bare α-Al2O3(0001), surface Al atom (bonded to 3 O, and to F of the adsorbate; 0.3 Å above the adsorbate-free surface's top heavy atom) beside intact adsorbed XeF2, coverage 0.73 per nm²; r²SCAN ΔSCF on r²SCAN+rVV10 geometries (remark: its lab check passed, but had no case like this; its calibration, in a metal, may not carry over; at best metastable, as a reacted form is lower); Al 2p3/2 XPS binding energy referred to the vacuum level of the surface before adsorption and calibrated to a single measured peak 78.53 eV